First-principles data

## gaseous Mo(EtCp), name: (ethylcyclopentadienyl)molybdenum
ωB97M-V//ωB97X-D3(BJ) results
sextet-to-doublet electronic energy change: 0.16 eV
ΔEel(sextet → quartet): 0.25 eV

## gaseous Mo(PMe3)2⁻, sextet, anion of: bis(trimethylphosphine)molybdenum
ωB97M-V//ωB97X-D3(BJ) results
remark: the doublet is spin-contaminated, so the true gap may differ much; a ground state's spin is unsure; more diffuse functions might bind the anion more; the ion is at best metastable
sextet-to-doublet electronic energy change: 0.28 eV